DFT results

Mg2O4V (space group Fd-3m), calcium substituting for magnesium, site fraction 1/8 by PBEsol → electronic density of states near the Fermi level (within about 0.4 eV) 0.372 states/eV per atom, DOS spin polarization near EF 99.78 %, total spin moment per cell 4 μ_B, maximum atom-resolved spin moment 0.833 μ_B
VWRh6 (space group P-6m2), neutral C interstitial, 24-atom cell by HSE06 → electronic density of states near the Fermi level (within about 0.4 eV) 0.546 states/eV per atom
C4TaWZr2 (space group P2/m), neutral zirconium monovacancy (site 1 of 2), 32-site supercell by PBEsol → electronic density of states near the Fermi level (within about 0.4 eV) 0.296 states/eV per atom
HfN2SeTi (space group C2/m) by PBEsol → electronic density of states near the Fermi level (within about 0.4 eV) 0.110 states/eV per atom, excess enthalpy over a mechanical mixture of P-3m1 Ti2N2Se and P-3m1 Hf2N2Se 22.42 meV per atom
AlNiSc (space group P31m) by LDA → electronic density of states near the Fermi level (within about 0.4 eV) 0.715 states/eV per atom
Be17Ta2 (space group R-3m), neutral Ta vacancy, 38-atom cell by PBEsol → electronic density of states near the Fermi level (within about 0.4 eV) 0.180 states/eV per atom
Ti3B4 (space group C2/m), Au substituting for Ti (7-fold site), 1 in 15 by SG4 → electronic density of states near the Fermi level (within about 0.4 eV) 0.360 states/eV per atom
TaRhAl2 (space group P4/mmm) by HSE12 → electronic density of states near the Fermi level (within about 0.4 eV) 0.213 states/eV per atom